{"compound": "4H-SiC", "system": "pair made of a native C interstitial and a vanadium dopant on a Si site, 4H, charge +1, S = 1, quasi-cubic Si site, approx. C_3v symmetry", "method": "PBEsol on HSE06 geometries", "remark": "the ground state is unsure", "sum of C atomic spin populations [electrons]": 0.98, "sum of Si atomic spin populations [electrons]": 0.25, "sum of V atomic spin populations [electrons]": 0.77}